| crystal | system | functional | remark | shortest Hf-O bond distance [Å] | maximum bond distance r_max(Hf–O) [Å] | Hf–O bond length to the adsorbate [Å] |
|---|---|---|---|---|---|---|
| bare monoclinic HfO2(001) | surface Hf atom (bonded to 6 O, and to O of the adsorbate; 1.1 Å below the adsorbate-free surface's top heavy atom) beside reacted acetylacetone (enol) (split into C5H7O2 (on Hf) and H (on O)), coverage 0.95 per nm² | r2SCAN+rVV10 | the surface is metastable, as it has a lower form; other products may be lower | 2.01 | 2.61 | 2.33 |